{"formula": "amorphous indium gallium oxide with an atomic In:Ga ratio of 1:2", "case": "Ga atom (bonded to 5 O; 3.23 Å from the defect) at an O vacancy holding one H (charge -1; as H on metal; the missing O was bonded to 1 In and 2 Ga; nearest metals Ga at 1.7 Å, Ga at 1.9 Å, In at 2.2 Å, In at 3.2 Å and Ga at 3.5 Å)", "xc": "HSE06 on r2SCAN geometries", "remark": "such values missed their lab check; a learned potential made the glass; the structure isn't a minimum in HSE06; metals trap two of the electrons, and in HSE06 such forms are almost never as stable as charge +1", "gallium-71 quadrupolar coupling C_Q [MHz]": 12.4}
{"formula": "amorphous In-Ga-Zn oxide (In:Ga:Zn = 1:3:2)", "case": "Ga atom (bonded to 4 O; 2.88 Å from the defect) at interstitial H (charge +1; as a hydroxyl; nearest metals Ga at 2.4 Å, Zn at 2.6 Å, Ga at 2.7 Å, Ga at 2.9 Å and Zn at 3.0 Å)", "xc": "r²SCAN", "remark": "such values missed their lab check; a learned potential made the glass", "gallium-71 quadrupolar coupling C_Q [MHz]": 16.3, "η (EFG)": 0.72}
{"formula": "amorphous gallium zinc oxide with an atomic Ga:Zn ratio of 2:1", "case": "Ga atom (bonded to 4 O at 1.84 to 1.86 Å), defect-free quenched configuration #5", "xc": "r2SCAN with semicore states", "remark": "such values missed their lab check; a learned potential made the glass; the sign means little, as η is near 1", "gallium-71 quadrupolar coupling C_Q [MHz]": 14.5}
{"formula": "amorphous mixed oxide of indium, gallium and zinc in the atomic proportions 1:4:1", "case": "Ga atom (bonded to 4 O; 3.96 Å from the defect) at interstitial H (charge -1; as a hydroxyl; nearest metals Ga at 2.4 Å, In at 2.7 Å, Ga at 3.0 Å, Ga at 3.3 Å and Ga at 3.4 Å)", "xc": "r²SCAN", "remark": "such values missed their lab check; a learned potential made the glass; metals trap two of the electrons, and in HSE06 such forms are almost never as stable as charge +1; includes a lasting rearrangement of the glass", "gallium-71 quadrupolar coupling C_Q [MHz]": 29.5, "η (EFG)": 0.07}